Relaxed structures from a DFT study of the ligand transfer F* + SiCl4 → Cl* + SiFCl3, which hands Cl to a top Ga atom (originally bonded to 5 F; already with 2 Cl in place of as many F) on GaF3(01-12) at its fivefold site

They can include metastable forms and reference structures, such as a clean host or a free molecule. Learned potentials proposed many of the starting structures, and made any amorphous part.

A slab (Cl6F142Ga48Si), relaxed in r2SCAN+rVV10 with the first 56 atoms held:
197
Lattice="14.2072 0 0 0.9766 14.1736 0 0 0 27.5" pbc="T T F"
F 6.819 0.623 6
F 13.922 0.623 6
F 3.511 4.167 6.001
F 10.614 4.166 6
F 7.306 7.71 6
F 14.411 7.71 6
F 3.999 11.253 6
F 11.103 11.253 6
F 2.131 0.551 7.268
F 9.235 0.551 7.268
F 4.355 1.89 7.332
F 11.459 1.89 7.331
F 5.927 4.095 7.269
F 13.031 4.095 7.268
F 1.047 5.433 7.332
F 8.151 5.433 7.331
F 2.62 7.638 7.269
F 9.723 7.638 7.268
F 4.843 8.977 7.332
F 11.947 8.977 7.331
F 6.415 11.182 7.269
F 13.519 11.181 7.269
F 1.536 12.52 7.332
F 8.639 12.52 7.331
Ga 0.254 0.226 7.605
Ga 7.357 0.226 7.605
Ga 4.05 3.77 7.606
Ga 11.153 3.77 7.605
Ga 0.742 7.313 7.606
Ga 7.846 7.313 7.605
Ga 4.538 10.857 7.605
Ga 11.642 10.857 7.605
Ga 3.792 0.278 8.02
Ga 10.896 0.278 8.02
Ga 0.484 3.821 8.02
Ga 7.588 3.821 8.02
Ga 4.28 7.365 8.02
Ga 11.384 7.365 8.02
Ga 0.973 10.908 8.02
Ga 8.076 10.908 8.02
F 7.137 2.047 8.249
F 14.241 2.047 8.249
F 2.252 3.317 8.225
F 9.355 3.317 8.225
F 3.829 5.591 8.25
F 10.933 5.591 8.249
F 6.048 6.86 8.226
F 13.151 6.86 8.225
F 7.626 9.134 8.249
F 14.729 9.134 8.25
F 2.74 10.403 8.225
F 9.844 10.403 8.225
F 4.318 12.678 8.249
F 11.421 12.678 8.249
F 6.536 13.947 8.225
F 13.639 13.947 8.225
F 4.584 3.429 9.452
F 11.679 3.446 9.463
F 1.22 7.022 9.504
F 8.371 6.99 9.462
F 5.071 10.528 9.454
F 12.136 10.559 9.501
F 1.756 14.075 9.458
F 8.855 14.075 9.465
F 3.416 0.878 9.709
F 10.513 0.875 9.708
F 7.222 4.42 9.712
F 14.315 4.418 9.71
F 3.904 7.985 9.697
F 11.037 7.959 9.72
F 7.718 11.513 9.712
F 14.801 11.497 9.71
F 12.867 0.895 10.838
F 2.467 4.41 10.844
F 4.833 5.772 10.836
F 6.26 7.964 10.82
F 2.953 11.509 10.832
F 5.766 0.879 10.856
F 1.021 2.244 10.859
F 8.12 2.241 10.874
F 9.572 4.43 10.859
F 11.924 5.788 10.885
F 8.606 9.326 10.886
F 10.059 11.527 10.92
F 5.293 12.866 10.867
F 12.393 12.868 10.917
F 13.366 7.982 10.952
F 1.509 9.312 10.955
Ga 0.463 0.473 11.204
Ga 7.571 0.465 11.214
Ga 4.275 4.003 11.191
Ga 11.378 4.012 11.213
Ga 8.055 7.551 11.216
Ga 4.75 11.087 11.2
Ga 0.956 7.544 11.313
Ga 11.859 11.092 11.293
Ga 4.518 7.544 11.445
Ga 4.022 0.464 11.474
Ga 11.127 0.476 11.471
Ga 0.724 4.01 11.475
Ga 7.832 4.014 11.482
Ga 11.613 7.555 11.507
Ga 1.205 11.109 11.47
Ga 8.309 11.102 11.482
F 2.211 0.056 11.822
F 9.316 0.058 11.831
F 3.743 2.294 11.833
F 10.833 2.306 11.83
F 6.021 3.589 11.821
F 13.121 3.589 11.835
F 7.528 5.84 11.843
F 2.729 7.059 11.761
F 9.798 7.12 11.811
F 4.248 9.374 11.831
F 6.498 10.676 11.81
F 13.617 10.668 11.839
F 0.9 12.946 11.811
F 8.01 12.933 11.846
F 0.415 5.816 11.859
F 11.302 9.375 11.863
F 0.099 1.144 12.962
F 7.195 1.112 12.98
F 3.915 4.639 12.952
F 11.017 4.655 12.981
F 7.619 8.184 12.983
F 4.379 11.709 12.976
F 0.63 8.063 13.138
F 11.542 11.678 13.093
F 4.554 0.091 13.225
F 11.689 0.158 13.218
F 1.257 3.685 13.241
F 8.385 3.683 13.239
F 5.124 7.203 13.184
F 8.828 10.748 13.24
F 1.782 10.839 13.204
F 12.135 7.214 13.281
F 3.03 8.225 14.026
F 9.958 8.12 14.297
F 2.499 1.055 14.449
F 9.582 1.052 14.407
F 4.917 2.385 14.393
F 11.997 2.469 14.417
F 6.311 4.514 14.443
F 6.735 11.636 14.36
F 13.864 11.716 14.439
F 2.061 13.141 14.364
F 1.681 5.98 14.507
F 8.554 6.01 14.54
F 12.37 9.507 14.516
F 9.135 13.074 14.487
Ga 0.685 0.746 14.647
Ga 4.513 4.166 14.611
F 13.403 4.613 14.558
Ga 7.788 0.698 14.658
Ga 11.593 4.252 14.666
Ga 8.169 7.801 14.686
F 5.298 9.523 14.71
Ga 4.95 11.358 14.67
Ga 1.391 7.829 14.865
Ga 12.085 11.326 14.857
Ga 11.392 0.726 15.047
Ga 4.626 7.729 14.989
Ga 1.462 11.429 15.037
Ga 4.296 0.677 15.078
Ga 1.044 4.248 15.101
Ga 8.096 4.196 15.113
Ga 11.7 7.795 15.096
Ga 8.523 11.314 15.072
F 13.248 0.278 15.349
F 2.892 3.717 15.332
F 4.371 5.852 15.329
F 1.053 9.619 15.336
F 6.147 0.232 15.358
F 0.53 2.396 15.427
F 9.943 3.763 15.352
F 11.304 5.909 15.403
F 6.479 7.409 15.43
F 10.341 10.916 15.393
F 3.313 10.951 15.369
F 11.869 13.091 15.418
F 7.638 2.348 15.462
F 8.063 9.457 15.458
F 4.828 13.018 15.457
Cl 13.793 7.327 16.116
F 11.038 1.343 16.642
F 10.998 8.26 16.638
F 1.247 12.088 16.645
F 3.971 1.28 16.679
F 7.731 4.74 16.728
Cl 3.253 7.993 16.747
F 8.017 11.857 16.653
F 0.802 4.678 16.77
Cl 12.751 10.747 17.22
Cl 10.395 12.826 18.301
Cl 13.607 13.65 18.641
Si 12.255 12.185 18.673
Cl 12.337 11.148 20.394

A slab (Cl6F142Ga48Si), relaxed in r2SCAN+rVV10 with the first 56 atoms held:
197
Lattice="14.2072 0 0 0.9766 14.1736 0 0 0 27.5" pbc="T T F"
F 6.819 0.623 6
F 13.922 0.623 6
F 3.511 4.167 6.001
F 10.614 4.166 6
F 7.306 7.71 6
F 14.411 7.71 6
F 3.999 11.253 6
F 11.103 11.253 6
F 2.131 0.551 7.268
F 9.235 0.551 7.268
F 4.355 1.89 7.332
F 11.459 1.89 7.331
F 5.927 4.095 7.269
F 13.031 4.095 7.268
F 1.047 5.433 7.332
F 8.151 5.433 7.331
F 2.62 7.638 7.269
F 9.723 7.638 7.268
F 4.843 8.977 7.332
F 11.947 8.977 7.331
F 6.415 11.182 7.269
F 13.519 11.181 7.269
F 1.536 12.52 7.332
F 8.639 12.52 7.331
Ga 0.254 0.226 7.605
Ga 7.357 0.226 7.605
Ga 4.05 3.77 7.606
Ga 11.153 3.77 7.605
Ga 0.742 7.313 7.606
Ga 7.846 7.313 7.605
Ga 4.538 10.857 7.605
Ga 11.642 10.857 7.605
Ga 3.792 0.278 8.02
Ga 10.896 0.278 8.02
Ga 0.484 3.821 8.02
Ga 7.588 3.821 8.02
Ga 4.28 7.365 8.02
Ga 11.384 7.365 8.02
Ga 0.973 10.908 8.02
Ga 8.076 10.908 8.02
F 7.137 2.047 8.249
F 14.241 2.047 8.249
F 2.252 3.317 8.225
F 9.355 3.317 8.225
F 3.829 5.591 8.25
F 10.933 5.591 8.249
F 6.048 6.86 8.226
F 13.151 6.86 8.225
F 7.626 9.134 8.249
F 14.729 9.134 8.25
F 2.74 10.403 8.225
F 9.844 10.403 8.225
F 4.318 12.678 8.249
F 11.421 12.678 8.249
F 6.536 13.947 8.225
F 13.639 13.947 8.225
F 4.585 3.422 9.448
F 11.677 3.452 9.468
F 1.215 7.023 9.502
F 8.374 6.99 9.465
F 12.163 10.535 9.464
F 5.045 10.553 9.488
F 1.753 14.074 9.46
F 8.858 14.076 9.463
F 3.415 0.868 9.712
F 10.516 0.883 9.707
F 7.225 4.423 9.712
F 14.312 4.414 9.71
F 3.905 7.986 9.693
F 11.037 7.96 9.722
F 7.703 11.509 9.709
F 14.814 11.501 9.712
F 12.866 0.897 10.845
F 2.465 4.404 10.839
F 4.836 5.764 10.819
F 6.263 7.961 10.822
F 10.049 11.518 10.849
F 5.767 0.876 10.853
F 1.019 2.24 10.86
F 8.122 2.244 10.873
F 9.574 4.433 10.865
F 11.921 5.795 10.902
F 8.615 9.322 10.883
F 2.962 11.517 10.895
F 5.291 12.856 10.914
F 12.396 12.879 10.871
F 13.363 7.985 10.95
F 1.498 9.314 10.961
Ga 0.463 0.471 11.206
Ga 7.572 0.467 11.212
Ga 4.274 4 11.185
Ga 11.379 4.014 11.221
Ga 8.056 7.553 11.218
Ga 11.852 11.1 11.213
Ga 0.954 7.54 11.313
Ga 4.756 11.08 11.276
Ga 4.517 7.534 11.437
Ga 4.022 0.461 11.476
Ga 11.128 0.479 11.474
Ga 0.723 4.006 11.474
Ga 7.833 4.016 11.482
Ga 11.613 7.566 11.513
Ga 1.203 11.111 11.476
Ga 8.312 11.1 11.474
F 2.726 7.042 11.738
F 2.208 0.057 11.831
F 9.319 0.059 11.827
F 3.742 2.294 11.829
F 10.834 2.306 11.839
F 6.022 3.589 11.818
F 13.12 3.585 11.837
F 7.533 5.842 11.845
F 9.801 7.133 11.825
F 4.242 9.351 11.839
F 6.52 10.658 11.827
F 13.595 10.69 11.823
F 0.892 12.948 11.819
F 8.02 12.93 11.837
F 0.408 5.81 11.854
F 11.31 9.399 11.852
F 3.908 4.641 12.943
F 0.088 1.134 12.965
F 7.205 1.118 12.978
F 11.022 4.654 12.993
F 7.626 8.19 12.99
F 11.461 11.747 12.975
F 0.621 8.044 13.133
F 4.461 11.649 13.089
F 4.571 0.109 13.222
F 11.666 0.142 13.232
F 1.248 3.675 13.24
F 8.394 3.692 13.239
F 5.127 7.151 13.166
F 8.844 10.749 13.233
F 1.772 10.848 13.209
F 12.132 7.261 13.296
F 3.018 8.186 13.989
F 9.964 8.139 14.329
F 13.835 11.727 14.342
F 2.492 1.074 14.421
F 4.934 2.395 14.375
F 6.312 4.53 14.413
F 2.054 13.139 14.445
F 9.147 13.077 14.412
F 9.587 1.031 14.457
F 11.968 2.461 14.459
F 1.676 5.961 14.488
F 6.769 11.633 14.469
Ga 0.683 0.753 14.648
Ga 4.517 4.171 14.599
F 13.394 4.599 14.573
F 8.55 6.027 14.557
F 5.253 9.472 14.578
F 12.42 9.555 14.571
Ga 7.784 0.692 14.659
Ga 11.583 4.254 14.685
Ga 8.17 7.821 14.695
Ga 12.059 11.366 14.659
Ga 4.614 7.714 14.95
Ga 1.39 7.811 14.865
Ga 4.977 11.318 14.856
Ga 1.419 11.41 15.037
Ga 4.29 0.698 15.054
Ga 11.395 0.699 15.087
Ga 1.045 4.244 15.1
Ga 8.084 4.205 15.108
Ga 11.717 7.816 15.125
Ga 8.575 11.33 15.071
F 2.899 3.713 15.317
F 4.383 5.847 15.338
F 1.013 9.596 15.292
F 6.146 0.227 15.363
F 13.249 0.278 15.351
F 0.527 2.398 15.433
F 7.625 2.354 15.44
F 9.929 3.777 15.372
F 11.297 5.924 15.405
F 6.476 7.439 15.438
F 10.416 10.899 15.352
F 3.247 10.961 15.397
F 11.908 13.025 15.449
F 4.787 13.07 15.446
F 8.08 9.485 15.476
Cl 13.792 7.298 16.115
F 3.963 1.326 16.65
F 0.964 11.982 16.627
F 11.05 1.273 16.694
F 7.69 4.734 16.721
Cl 3.203 7.977 16.704
F 11.037 8.322 16.66
F 8.33 11.956 16.684
F 0.828 4.679 16.771
Cl 5.643 10.658 17.234
Cl 3.297 12.671 18.41
Si 5.176 12.067 18.73
Cl 6.499 13.555 18.658
Cl 5.337 11.008 20.431

A slab (Cl6F142Ga48Si), relaxed in r2SCAN+rVV10 with the first 56 atoms held:
197
Lattice="14.2072 0 0 0.9766 14.1736 0 0 0 27.5" pbc="T T F"
F 6.819 0.623 6
F 13.922 0.623 6
F 3.511 4.167 6.001
F 10.614 4.166 6
F 7.306 7.71 6
F 14.411 7.71 6
F 3.999 11.253 6
F 11.103 11.253 6
F 2.131 0.551 7.268
F 9.235 0.551 7.268
F 4.355 1.89 7.332
F 11.459 1.89 7.331
F 5.927 4.095 7.269
F 13.031 4.095 7.268
F 1.047 5.433 7.332
F 8.151 5.433 7.331
F 2.62 7.638 7.269
F 9.723 7.638 7.268
F 4.843 8.977 7.332
F 11.947 8.977 7.331
F 6.415 11.182 7.269
F 13.519 11.181 7.269
F 1.536 12.52 7.332
F 8.639 12.52 7.331
Ga 0.254 0.226 7.605
Ga 7.357 0.226 7.605
Ga 4.05 3.77 7.606
Ga 11.153 3.77 7.605
Ga 0.742 7.313 7.606
Ga 7.846 7.313 7.605
Ga 4.538 10.857 7.605
Ga 11.642 10.857 7.605
Ga 3.792 0.278 8.02
Ga 10.896 0.278 8.02
Ga 0.484 3.821 8.02
Ga 7.588 3.821 8.02
Ga 4.28 7.365 8.02
Ga 11.384 7.365 8.02
Ga 0.973 10.908 8.02
Ga 8.076 10.908 8.02
F 7.137 2.047 8.249
F 14.241 2.047 8.249
F 2.252 3.317 8.225
F 9.355 3.317 8.225
F 3.829 5.591 8.25
F 10.933 5.591 8.249
F 6.048 6.86 8.226
F 13.151 6.86 8.225
F 7.626 9.134 8.249
F 14.729 9.134 8.25
F 2.74 10.403 8.225
F 9.844 10.403 8.225
F 4.318 12.678 8.249
F 11.421 12.678 8.249
F 6.536 13.947 8.225
F 13.639 13.947 8.225
F 4.585 3.423 9.448
F 11.677 3.452 9.468
F 1.214 7.024 9.503
F 8.375 6.991 9.464
F 12.162 10.536 9.467
F 5.049 10.55 9.484
F 1.752 14.074 9.46
F 8.858 14.075 9.463
F 3.414 0.869 9.71
F 10.516 0.882 9.708
F 7.226 4.422 9.712
F 14.312 4.414 9.71
F 3.905 7.988 9.693
F 11.038 7.96 9.722
F 7.705 11.509 9.71
F 14.813 11.497 9.714
F 12.866 0.897 10.846
F 2.465 4.404 10.839
F 4.836 5.765 10.817
F 6.263 7.962 10.819
F 5.768 0.876 10.853
F 1.019 2.239 10.86
F 8.123 2.243 10.874
F 9.575 4.433 10.865
F 11.922 5.795 10.902
F 8.615 9.324 10.885
F 2.961 11.515 10.891
F 10.051 11.519 10.854
F 5.292 12.857 10.903
F 12.395 12.878 10.874
F 13.363 7.987 10.953
F 1.498 9.314 10.965
Ga 0.463 0.471 11.207
Ga 7.572 0.466 11.212
Ga 4.274 4 11.185
Ga 11.38 4.014 11.22
Ga 8.056 7.553 11.218
Ga 11.854 11.099 11.217
Ga 0.954 7.54 11.316
Ga 4.756 11.081 11.267
Ga 4.518 7.535 11.435
Ga 4.021 0.461 11.473
Ga 11.128 0.479 11.474
Ga 0.724 4.006 11.475
Ga 7.833 4.016 11.483
Ga 11.614 7.566 11.515
Ga 1.203 11.111 11.48
Ga 8.312 11.101 11.475
F 2.727 7.042 11.738
F 2.209 0.055 11.827
F 9.32 0.057 11.828
F 3.741 2.292 11.825
F 10.834 2.306 11.839
F 6.022 3.589 11.818
F 13.12 3.585 11.837
F 7.533 5.842 11.845
F 9.801 7.133 11.824
F 4.244 9.354 11.836
F 6.518 10.662 11.828
F 13.595 10.693 11.832
F 8.021 12.93 11.84
F 15.097 12.948 11.818
F 0.408 5.81 11.855
F 11.31 9.398 11.854
F 3.91 4.641 12.942
F 0.089 1.135 12.967
F 7.207 1.114 12.979
F 11.023 4.653 12.993
F 7.626 8.191 12.989
F 11.463 11.744 12.984
F 0.623 8.044 13.137
F 4.455 11.661 13.074
F 4.569 0.098 13.218
F 11.666 0.139 13.232
F 1.248 3.672 13.241
F 8.393 3.69 13.24
F 5.131 7.154 13.162
F 1.765 10.849 13.215
F 8.843 10.752 13.237
F 12.133 7.261 13.297
F 3.021 8.189 13.985
F 4.931 2.391 14.347
F 9.965 8.136 14.326
F 2.493 1.066 14.42
F 6.314 4.523 14.423
F 13.834 11.722 14.388
F 2.052 13.136 14.428
F 9.146 13.074 14.436
F 9.587 1.03 14.45
F 11.971 2.459 14.455
F 1.674 5.96 14.489
F 6.764 11.634 14.466
Ga 4.518 4.164 14.597
F 13.396 4.596 14.576
F 8.55 6.025 14.552
F 5.253 9.479 14.577
F 12.406 9.557 14.578
Ga 0.683 0.748 14.651
Ga 7.786 0.694 14.661
Ga 11.585 4.251 14.684
Ga 8.171 7.818 14.694
Ga 12.051 11.367 14.672
Ga 4.975 11.329 14.833
Ga 4.615 7.714 14.945
Ga 1.395 7.81 14.869
Ga 4.291 0.696 15.046
Ga 11.394 0.7 15.086
Ga 1.046 4.24 15.102
Ga 8.088 4.204 15.112
Ga 11.715 7.812 15.128
Ga 8.566 11.324 15.076
Ga 1.431 11.411 15.051
F 13.246 0.273 15.349
F 2.9 3.712 15.317
F 4.385 5.846 15.328
F 1.019 9.597 15.301
F 6.145 0.227 15.355
F 0.533 2.391 15.439
F 7.627 2.353 15.445
F 9.932 3.772 15.37
F 11.295 5.92 15.404
F 6.475 7.44 15.432
F 3.264 10.949 15.389
F 10.405 10.91 15.375
F 8.088 9.48 15.476
F 11.898 13.03 15.453
F 4.788 13.067 15.453
Cl 13.788 7.301 16.114
F 3.986 1.371 16.627
F 11.044 1.278 16.69
F 7.705 4.742 16.724
Cl 3.192 7.959 16.696
F 11.027 8.315 16.661
F 8.266 11.94 16.688
F 1.054 12.001 16.651
F 0.828 4.678 16.771
Cl 5.577 10.516 17.272
Cl 6.235 13.571 18.495
Si 6.152 11.632 18.956
Cl 7.884 10.864 19.605
Cl 4.691 11.287 20.299

A slab (Cl3F141Ga48), relaxed in r2SCAN+rVV10 with the first 56 atoms held:
192
Lattice="14.2072 0 0 0.9766 14.1736 0 0 0 27.5" pbc="T T F"
F 6.819 0.623 6
F 13.922 0.623 6
F 3.511 4.167 6.001
F 10.614 4.166 6
F 7.306 7.71 6
F 14.411 7.71 6
F 3.999 11.253 6
F 11.103 11.253 6
F 2.131 0.551 7.268
F 9.235 0.551 7.268
F 4.355 1.89 7.332
F 11.459 1.89 7.331
F 5.927 4.095 7.269
F 13.031 4.095 7.268
F 1.047 5.433 7.332
F 8.151 5.433 7.331
F 2.62 7.638 7.269
F 9.723 7.638 7.268
F 4.843 8.977 7.332
F 11.947 8.977 7.331
F 6.415 11.182 7.269
F 13.519 11.181 7.269
F 1.536 12.52 7.332
F 8.639 12.52 7.331
Ga 0.254 0.226 7.605
Ga 7.357 0.226 7.605
Ga 4.05 3.77 7.606
Ga 11.153 3.77 7.605
Ga 0.742 7.313 7.606
Ga 7.846 7.313 7.605
Ga 4.538 10.857 7.605
Ga 11.642 10.857 7.605
Ga 3.792 0.278 8.02
Ga 10.896 0.278 8.02
Ga 0.484 3.821 8.02
Ga 7.588 3.821 8.02
Ga 4.28 7.365 8.02
Ga 11.384 7.365 8.02
Ga 0.973 10.908 8.02
Ga 8.076 10.908 8.02
F 7.137 2.047 8.249
F 14.241 2.047 8.249
F 2.252 3.317 8.225
F 9.355 3.317 8.225
F 3.829 5.591 8.25
F 10.933 5.591 8.249
F 6.048 6.86 8.226
F 13.151 6.86 8.225
F 7.626 9.134 8.249
F 14.729 9.134 8.25
F 2.74 10.403 8.225
F 9.844 10.403 8.225
F 4.318 12.678 8.249
F 11.421 12.678 8.249
F 6.536 13.947 8.225
F 13.639 13.947 8.225
F 4.568 3.45 9.467
F 11.693 3.43 9.451
F 1.257 7.003 9.486
F 8.334 7.016 9.484
F 5.054 10.535 9.466
F 12.17 10.535 9.459
F 1.753 14.074 9.462
F 8.856 14.074 9.461
F 3.416 0.881 9.709
F 10.517 0.876 9.708
F 7.212 4.419 9.706
F 14.337 4.409 9.723
F 3.918 7.948 9.725
F 11.036 7.989 9.698
F 7.703 11.499 9.713
F 14.8 11.5 9.711
F 9.579 4.408 10.833
F 11.953 5.771 10.844
F 5.766 0.89 10.852
F 12.869 0.881 10.852
F 1.023 2.242 10.884
F 8.124 2.236 10.857
F 2.465 4.428 10.888
F 4.814 5.791 10.892
F 6.255 7.981 10.906
F 13.379 7.97 10.89
F 1.491 9.319 10.925
F 8.616 9.322 10.926
F 2.939 11.513 10.851
F 10.053 11.51 10.855
F 5.291 12.874 10.873
F 12.394 12.864 10.876
Ga 0.469 0.468 11.209
Ga 7.569 0.468 11.211
Ga 4.277 4.012 11.221
Ga 11.382 4.001 11.192
Ga 4.746 11.097 11.219
Ga 11.852 11.089 11.21
Ga 0.964 7.542 11.26
Ga 8.057 7.547 11.278
Ga 4.026 0.474 11.477
Ga 11.125 0.466 11.472
Ga 0.728 4.008 11.509
Ga 7.833 4.009 11.466
Ga 11.621 7.539 11.454
Ga 4.521 7.562 11.515
Ga 1.2 11.107 11.478
Ga 8.304 11.103 11.482
F 9.832 7.034 11.714
F 2.215 0.05 11.823
F 9.317 0.05 11.826
F 3.734 2.302 11.842
F 10.843 2.293 11.828
F 6.023 3.577 11.819
F 13.122 3.589 11.838
F 7.517 5.816 11.836
F 4.205 9.393 11.845
F 11.359 9.372 11.82
F 6.492 10.685 11.826
F 13.598 10.691 11.834
F 0.905 12.936 11.832
F 8.007 12.939 11.825
F 0.425 5.835 11.861
F 2.708 7.142 11.865
F 0.093 1.107 12.973
F 7.208 1.122 12.977
F 11.033 4.637 12.957
F 3.92 4.655 12.987
F 7.712 8.11 13.05
F 4.359 11.743 12.981
F 11.463 11.7 12.997
F 0.585 8.141 13.084
F 4.575 0.134 13.23
F 11.652 0.084 13.222
F 8.406 3.667 13.21
F 12.208 7.2 13.214
F 1.726 10.774 13.234
F 8.85 10.836 13.236
F 1.209 3.687 13.288
F 5.027 7.24 13.289
F 10.073 8.324 13.847
F 2.486 1.022 14.42
F 11.997 2.39 14.361
F 6.331 4.59 14.397
F 8.754 6 14.41
F 6.723 11.71 14.387
F 2.042 13.065 14.411
F 9.592 1.038 14.457
F 4.912 2.443 14.457
F 5.316 9.547 14.478
F 13.798 11.577 14.457
F 9.132 13.12 14.481
Ga 0.687 0.68 14.648
Ga 11.574 4.159 14.635
F 13.372 4.532 14.645
F 1.434 5.965 14.55
F 2.959 8.024 14.609
Ga 7.778 0.747 14.674
Ga 4.537 4.241 14.657
F 12.244 9.511 14.74
Ga 4.938 11.345 14.672
Ga 11.989 11.361 14.705
Ga 1.142 7.785 14.795
Ga 8.465 7.822 14.783
Ga 11.495 7.732 14.938
Ga 8.126 4.274 15.049
Ga 4.287 0.693 15.082
Ga 11.4 0.679 15.068
Ga 1.442 11.346 15.076
Ga 8.494 11.379 15.083
Ga 1.009 4.178 15.211
Ga 4.862 7.764 15.179
F 13.246 0.203 15.326
F 9.951 3.703 15.347
F 2.881 3.758 15.303
F 11.282 5.862 15.296
F 6.139 0.276 15.377
F 7.629 2.417 15.421
F 6.741 7.349 15.361
F 1.032 9.521 15.435
F 8.09 9.544 15.367
F 3.294 10.916 15.376
F 10.349 10.972 15.447
F 4.795 13.022 15.437
F 0.523 2.318 15.451
F 4.395 5.884 15.47
F 11.899 13.03 15.469
Cl 13.496 7.394 16.119
F 9.983 7.815 16.107
F 3.906 1.278 16.676
F 11.112 1.322 16.66
F 7.789 4.839 16.658
F 8.087 11.941 16.682
F 1.07 11.962 16.662
Cl 4.502 8.423 17.182
Cl 0.802 4.663 17.285
